reaction of adsorbed hfac with adsorbed CH3OH to give adsorbed Hhfac and adsorbed CH3O on Rh(211), Hhfac: hexafluoroacetylacetone (enol), hfac: hexafluoroacetylacetonate
functional: rev-vdW-DF2
remark: this method missed its lab check
activation barrier from reactants adsorbed at infinite separation: 0.34 eV

the reaction Mo(Cp)* + O* → Mo(cyclo[CCHCHCHCH])* + OH* on Mo(111)
functional: r2SCAN+rVV10//rev-vdW-DF2
remark: the same calculation in rev-vdW-DF2 missed its lab check
activation barrier from reactants adsorbed at infinite separation: 1.45 eV

Langmuir–Hinshelwood step Al(N(CH3)2)2* + TiF4* → Al(N(CH3)2)2F* + TiF3* on the Al-terminated Al3Ti(110) slab
functional: RPBE//rev-vdW-DF2
activation barrier from reactants adsorbed at infinite separation: 0.66 eV

the reaction MoOCl4* + H* → MoOCl3* + HCl* on Si-terminated hexagonal MoSi2(10-11)
functional: rev-vdW-DF2
remark: this method missed its lab check; only an estimate, as no saddle converged
activation barrier from reactants adsorbed at infinite separation: 1.85 eV

the reaction hfac* + H2O* → Hhfac* + OH* on Ir(211), Hhfac: hexafluoroacetylacetone (enol), hfac: hexafluoroacetylacetonate
functional: r2SCAN+rVV10//rev-vdW-DF2
remark: the same calculation in rev-vdW-DF2 missed its lab check
activation barrier from reactants adsorbed at infinite separation: 0.20 eV

PtCl2(CO)2* + H* → PtCl(CO)2* + HCl* on the Si-terminated PtSi(011) surface (b < a < c)
functional: optB88-vdW//rev-vdW-DF2
remark: the same calculation in rev-vdW-DF2 missed its lab check; a pose with a barely broken bond is lower; further bonds break past the saddle
activation barrier from reactants adsorbed at infinite separation: 0.87 eV

the reaction MoCl2* + H* → MoCl* + HCl* on Si-terminated Mo3Si(110)
functional: optB88-vdW//rev-vdW-DF2
remark: the same calculation in rev-vdW-DF2 missed its lab check
activation barrier from reactants adsorbed at infinite separation: 1.10 eV

reaction Ir(Me-amd)* + H* → Ir* + HMe-amd* on Al/Ir-terminated IrAl(110), HMe-amd: N,N'-dimethylacetamidine, Me-amd: N,N'-dimethylacetamidinate
functional: rev-vdW-DF2
remark: this method missed its lab check
activation barrier from reactants adsorbed at infinite separation: 1.33 eV

*CH2CHCHCH2 + *O → *CH2CHCCH2 + *OH on Ru(10-15)
functional: RPBE//rev-vdW-DF2
activation barrier from reactants adsorbed at infinite separation: 2.47 eV

IrCl(CO)3* + H* → Ir(CO)3* + HCl* on the Si-terminated IrSi(011) surface (b < a < c)
functional: r2SCAN+rVV10//rev-vdW-DF2
remark: the same calculation in rev-vdW-DF2 missed its lab check; the barrier may be too low, as DFT didn't follow the whole path; a much lower path may exist
activation barrier from reactants adsorbed at infinite separation: 1.56 eV

*CHCHCHCHCO + *O → *CCHCHCHCO + *OH on Co(0001)
functional: rev-vdW-DF2
remark: this method missed its lab check
activation barrier from reactants adsorbed at infinite separation: 1.17 eV

the reaction iPr-amd* + CH3CH2OH* → HiPr-amd* + CH3CH2O* on Cu(111), HiPr-amd: N,N'-diisopropylacetamidine, iPr-amd: N,N'-diisopropylacetamidinate
functional: optB88-vdW//rev-vdW-DF2
remark: the same calculation in rev-vdW-DF2 missed its lab check
activation barrier from reactants adsorbed at infinite separation: 0.07 eV